DFT-LDA gives Ni$_{\mathrm{Cu}}$ (site 3 of 3) in Mg$_{3}$IrCu$_{2}$ (P$\bar{3}$m1) (1 in 12) a N(E) within ~0.4 eV of E$_{F}$ of 0.352 states/eV per atom.
DFT (PBEsol) predicts that Zn$_{\mathrm{Ga}}$ in Ta$_{4}$GaP (P4/mcc) (1 in 4) has a N(E) within ~0.4 eV of E$_{F}$ of 0.548 states/eV per atom.
DFT (PBEsol) predicts that a neutral Pd vacancy (site 1 of 2) in FePd3 (I4/mmm) (32-atom cell) has a N(E) within ~0.4 eV of E$_{F}$ of 0.881 states/eV per atom, a near-E$_{F}$ spin polarization of -32.80 %, a total spin moment per cell of 32.1 μ_B and a maximum local spin moment of 3.320 μ_B.
r2SCAN+SOC gives WSi$_{7}$C$_{8}$ (Pm) a N(E) within ~0.4 eV of E$_{F}$ of 0.131 states/eV per atom.